According to HSE06 hybrid DFT, Sc3Ag3Sb4 in I-43d, #220 has a calculated energy gap of 0.76 eV.
According to r2SCAN meta-GGA, Pt3Cu3In2 in Pmmm has a calculated energy gap of 0.00 eV.